{"compound": "orthorhombic nickel orthovanadate", "space_group": "Cmce, #64", "system": "Ir_V defect, site fraction 1/4", "method": "TM", "remark": "doubtful: it includes the strain energy of another functional's geometry", "substitution energy [eV]": 7.87}
{"compound": "rhombohedral Al7NiRu6", "space_group": "R-3, #148", "system": "Sn_Al defect (next to 2 Ni and 6 Ru), site fraction 1/14", "method": "r2SCAN", "substitution energy [eV]": 1.35}
{"compound": "orthorhombic zirconium disilicide", "space_group": "Cmcm, #63", "system": "Fe_Si defect (next to 2 Si and 6 Zr), site fraction 1/36", "method": "r2SCAN", "substitution energy [eV]": 0.98}
{"compound": "monoclinic CdPbI4", "space_group": "C2/m, #12", "system": "Bi_Cd defect, site fraction 1/6", "method": "LDA", "remark": "doubtful: it includes the strain energy of another functional's geometry", "substitution energy [eV]": 1.43}
{"compound": "W", "space_group": "Im-3m", "system": "Ta substituting for W, 1 in 32", "method": "PBEsol", "substitution energy [eV]": -0.51}
{"compound": "orthorhombic LaMgNO", "space_group": "Pca2_1, #29", "system": "Bi_Mg defect, site fraction 1/8", "method": "AM05", "remark": "doubtful: it includes the strain energy of another functional's geometry", "substitution energy [eV]": 5.00}
{"compound": "Sb2STe2", "space_group": "R-3m", "system": "Cd substituting for Sb, 1 in 14", "method": "MACE-MPA-0+D3(BJ) (machine-learned potential)", "substitution energy [eV]": -0.32}
{"compound": "tetragonal AlY2MgN", "space_group": "P4/mmm, #123", "system": "C_N defect, site fraction 1/8", "method": "PBEsol", "substitution energy [eV]": 2.82}
{"compound": "rhombohedral Al3Ga2InAs6", "space_group": "R3, #146", "system": "P_As defect (site 2 of 4), site fraction 1/24", "method": "LDA", "substitution energy [eV]": -0.20}
{"compound": "Mo4AlGeC2", "space_group": "P-6m2", "system": "Pb substituting for Ge, 1 in 4", "method": "PET-MAD-S 1.6 (machine-learned potential)", "substitution energy [eV]": 1.35}
{"compound": "monoclinic Pb2CaSrTe4", "space_group": "P2/m, #10", "system": "Bi_Pb defect (site 1 of 2), site fraction 1/8", "method": "r²SCAN+rVV10", "substitution energy [eV]": 1.69}
{"compound": "G-phase Al12Mn", "system": "Cr_Mn defect, site fraction 1/4", "method": "PBEsol", "substitution energy [eV]": 0.37}
{"compound": "rhombohedral La2MgGeO6", "space_group": "R-3, #148", "system": "Ca_La defect, site fraction 1/8", "method": "r²SCAN+D3(BJ)-ATM", "substitution energy [eV]": 4.00}
{"compound": "tetragonal GaZn3Ca", "space_group": "I4mm, #107", "system": "Sn_Ga defect, site fraction 1/5", "method": "LDA", "remark": "doubtful: it includes the strain energy of another functional's geometry", "substitution energy [eV]": 0.20}
{"compound": "monoclinic Al8Mo2Ti", "space_group": "Cm, #8", "system": "Zr_Ti defect, site fraction 1/5", "method": "PBEsol", "substitution energy [eV]": 0.09}
{"compound": "orthorhombic BiGaIr2Nb2", "space_group": "Fdd2, #43", "system": "Pd_Ir defect, site fraction 1/8", "method": "SevenNet-l3i5 (machine-learned potential)", "substitution energy [eV]": 0.29}